Computed values

| crystal | system | functional | density of states N(E) averaged over approximately E<sub>F</sub> ± 0.2 eV [states/eV per atom] | mean Fermi speed [10⁵ m/s] | spin polarization P close to the Fermi level [%] | largest local spin magnetic moment μ<sub>spin</sub> [μ_B] | local orbital moment on the most magnetic species [μ_B] | elastic strain energy [meV/atom] |
|---|---|---|---|---|---|---|---|---|
| B2 NiMn | under biaxial strain of +1% in the (001) plane, other dimensions fixed | r2SCAN meta-GGA | 0.507 | 4.279 | -36.63 | 3.910 | 0.002 | 2.485 |